DFT results

crystal	symmetry	functional	remark	E_surf [J/m^2]
RuAsTe (001) surface	P21/c, no. 14	r2SCAN+rVV10	-	1.36
La3CuSiS7 (30-31) surface	P63, no. 173	r2SCAN meta-GGA	perhaps lowered by a distortion	0.75
Ho2PtGa8 (100) surface	P4/mmm, no. 123	r2SCAN meta-GGA	-	0.89
HfZr2 (21-31) surface	P6/mmm, no. 191	r2SCAN meta-GGA	-	2.09